C-doped Σ11 (332)[1-10] symmetric tilt grain boundary in fcc Cu, solute concentration at the boundary of 1 atom/1.20 nm²
functional: RPBE
remark: the same calculation in r2SCAN missed its lab check
solute trapping energy at the most stable trap site relative to an interstitial site in bulk Cu, negative if trapped: -0.64 eV